DFT results

YZr3N4(201) slab [Cmmm], slab: large by BEEF-vdW, on RPBE's structures → O adsorption energy (BEEF-vdW) -1.27 eV
RuAl4(101) slab [P-421c], slab: large by BEEF-vdW, on RPBE's structures → O adsorption energy (BEEF-vdW) -1.815 eV
B1 zirconium carbide(100) slab by BEEF-vdW, on RPBE's structures → O adsorption energy (BEEF-vdW) -0.34 eV
Sc10Ga3Sb3(0001) slab [P-62m] by BEEF-vdW, on RPBE's structures → O adsorption energy (BEEF-vdW) -3.54 eV
Pd6CuSn2(301) slab [P42/mnm], slab: large by BEEF-vdW, on RPBE's structures → O adsorption energy (BEEF-vdW) 1.13 eV
TaPt3(100) slab [P21/m] by BEEF-vdW, on RPBE's structures → O adsorption energy (BEEF-vdW) -0.79 eV
AlTi4N3(10-10) slab [P63/mmc] by BEEF-vdW, on RPBE's structures → O adsorption energy (BEEF-vdW) -2.62 eV
NbW(010) slab [Cmmm] by BEEF-vdW, on RPBE's structures → O adsorption energy (BEEF-vdW) -2.09 eV, N adsorption energy (BEEF-vdW) -2.01 eV, E_ads(N) − E_ads(O) (BEEF-vdW) 0.08 eV
SmPd5As [P4/mmm], (001) surface by BEEF-vdW, on RPBE's structures → O adsorption energy (BEEF-vdW) 1.29 eV, BEEF-vdW-computed energy of adsorption for CO -0.84 eV, oxygen adsorption energy minus CO adsorption energy calculated with the BEEF-vdW functional 2.13 eV
strontium molybdate(IV) [Imma], (101) face by BEEF-vdW, on RPBE's structures → O adsorption energy (BEEF-vdW) -1.65 eV
ScTiN2(10-14) slab [R-3m] by BEEF-vdW, on RPBE's structures → O adsorption energy (BEEF-vdW) -0.10 eV
SrAg2Si2(112) slab [I4/mmm] by BEEF-vdW, on RPBE's structures → O adsorption energy (BEEF-vdW) -1.01 eV, BEEF-vdW-computed energy of adsorption for OOH 2.48 eV, oxygen adsorption energy minus OOH adsorption energy calculated with the BEEF-vdW functional -3.49 eV
ZrTi5N6 [C2/m], (131) surface by BEEF-vdW, on RPBE's structures → O adsorption energy (BEEF-vdW) -0.90 eV
CrB-type molybdenum monoboride(111) slab by BEEF-vdW, on RPBE's structures → O adsorption energy (BEEF-vdW) -0.99 eV, N adsorption energy (BEEF-vdW) -1.03 eV, E_ads(N) − E_ads(O) (BEEF-vdW) -0.04 eV
TaGa3(112) slab [I4/mmm] by BEEF-vdW, on RPBE's structures → O adsorption energy (BEEF-vdW) -1.17 eV
Hf2NiSi2 [C2/m], (20-1) surface by BEEF-vdW, on RPBE's structures → O adsorption energy (BEEF-vdW) -1.83 eV, C adsorption energy (BEEF-vdW) 1.47 eV, E_ads(C) − E_ads(O) (BEEF-vdW) 3.30 eV